{"compound": "diamond cubic Si", "space_group": "Fd-3m, no. 227", "system": "substitutional indium impurity, charge 0, spin 1/2, about Cs symmetry, nucleus: Si with 3 Si at 2.33 Å and 1 In at 2.60 Å, with the most spin", "method": "HSE06", "remark": "the cell is far too small for this state; the isotropic part lacks core polarization", "isotropic HFCC of ²⁹Si [MHz]": -25.1, "²⁹Si dipolar hyperfine coupling T (A∥ = a_iso + 2T) [MHz]": -21.1}
{"compound": "4H-SiC", "system": "interstitial iron atom, 4H polytype, charge +1, spin 3/2, about C3v symmetry, nucleus: Si with 4 C at 1.86 to 1.88 Å, 3.93 Å from the atom with the most spin, mean of 3 alike", "method": "PBEsol on HSE06 geometries", "remark": "the isotropic part lacks core polarization", "isotropic HFCC of ²⁹Si [MHz]": -11.6, "²⁹Si dipolar hyperfine coupling T (A∥ = a_iso + 2T) [MHz]": -1.45}
{"compound": "β-Si3N4", "system": "silicon–oxygen defect pair (Si_N–O_i), charge 0, spin 1/2, on the N site with 3 Si at a mean 1.74 Å, about C1 symmetry, nucleus: Si with 1 O at 1.65 Å and 3 N at 1.70 to 1.81 Å, 2.64 Å from the atom with the most spin", "method": "PBEsol on HSE06 geometries", "remark": "this charge is never the stable one; the isotropic part lacks core polarization", "isotropic HFCC of ²⁹Si [MHz]": 0.18, "²⁹Si dipolar hyperfine coupling T (A∥ = a_iso + 2T) [MHz]": -3.06}
{"compound": "alpha-quartz SiO2", "space_group": "P3221", "system": "Al on Si's site next to C on Si's site, charge 0, spin 1/2, about C1 symmetry, nucleus: Si with 4 O at 1.60 to 1.66 Å, 1.66 Å from the atom with the most spin", "method": "r²SCAN on HSE06 geometries", "remark": "the isotropic part lacks core polarization", "isotropic HFCC of ²⁹Si [MHz]": 40.0, "²⁹Si dipolar hyperfine coupling T (A∥ = a_iso + 2T) [MHz]": -0.61}